Computed values

| compound | space group | case | functional | remark | result |
|---|---|---|---|---|---|
| amorphous In-Ga-Zn oxide (In:Ga:Zn = 1:3:2) | - | O atom (bonded to 2 Ga and 1 Zn; 3.32 Å from the defect) at an O vacancy (charge +2; the missing O was bonded to 1 Ga and 2 Zn; nearest metals Zn at 2.4 Å, Zn at 2.6 Å, Ga at 2.8 Å, Ga at 3.4 Å and Ga at 3.4 Å) | r2SCAN | such values missed their lab check; a learned potential made the glass | quadrupole coupling C_Q of ¹⁷O 5.06 MHz; field-gradient asymmetry η 0.68 |
| Rh | Fm-3m | Ar migration by the interstitial mechanism, under 1 bar of Ar, as if the solution stayed dilute and no compound formed | r2SCAN + harmonic transition-state theory | not checked against measurements; the small cell strains the interstitial, raising its energy; the small cell strains the saddle, raising its energy | log10 of the permeability in atoms/(m s) (100 °C) -161.0; log10 of the permeability in atoms/(m s) (400 °C) -82.4; log10 of the permeability in atoms/(m s) (800 °C) -45.9 |